GaN, nearest-neighbor Zn_Ga–Mg_Ga pair, charge -1, spin 1/2, about C1 symmetry, nucleus: Ga with 4 N at 1.92 to 1.96 Å, 3.64 Å from the atom with the most spin; DD-PBE0 on HSE06 geometries (remark: the isotropic part lacks core polarization); gallium-69 contact hyperfine constant -23.3 MHz; dipolar hyperfine coupling T(⁶⁹Ga) (A∥ = A_iso + 2T) 0.48 MHz
β-Ga2O3, nearest-neighbor Mg_Ga–Cl_O pair, charge +1, spin 1/2, on the O site with 3 Ga at a mean 1.91 Å and the Ga site with 6 O at a mean 2.00 Å, about C1 symmetry, nucleus: Ga with 6 O at 1.93 to 2.09 Å, 2.09 Å from the atom with the most spin; PBEsol on HSE06 geometries (remark: the isotropic part lacks core polarization); gallium-69 contact hyperfine constant -41.3 MHz; dipolar hyperfine coupling T(⁶⁹Ga) (A∥ = A_iso + 2T) -0.45 MHz